Computed values

diamond cubic elemental silicon, point defect Tc_i, charge 0, spin 1/2, about D2d symmetry, nucleus: Si with 4 Si at 2.35 to 2.36 Å, 4.52 Å from the atom with the most spin, mean of 8 alike by DD-PBE0 on HSE06 geometries (remark: sensitive to the k-mesh) => N↑ − N↓ in the atom's Voronoi cell 0.008 electrons
monoclinic hafnium dioxide, point defect Ni_Hf, charge -1, spin 1/2, about C1 symmetry, nucleus: Ni with 6 O at 1.86 to 2.22 Å, part of the defect and with the most spin by PBEsol on HSE06 geometries (remark: the ground state is unsure) => N↑ − N↓ in the atom's Voronoi cell 0.770 electrons
low quartz (silicon dioxide), (C_Si–Mg_Si) defect complex, charge -1, spin 1/2, about C1 symmetry, nucleus: Si with 4 O at 1.60 to 1.66 Å, 1.66 Å from the atom with the most spin by r2SCAN on HSE06 geometries => N↑ − N↓ in the atom's Voronoi cell -0.006 electrons
4H-carborundum, point defect Fe_Si, 4H polytype, charge +1, spin 3/2, on the hexagonal site of Si, about C3v symmetry, nucleus: Fe with 4 C at 1.94 to 1.95 Å, part of the defect and with the most spin by r2SCAN on HSE06 geometries (remark: the ground state is unsure) => N↑ − N↓ in the atom's Voronoi cell 2.913 electrons
β-trisilicon tetranitride (P63/m), point defect Y_Si, charge -2, spin 1/2, about Cs symmetry, nucleus: Si with 4 N at 1.62 to 1.76 Å, 3.07 Å from the atom with the most spin, mean of 2 alike by DD-PBE0 on HSE06 geometries (remark: this charge is never the stable one) => N↑ − N↓ in the atom's Voronoi cell 0.013 electrons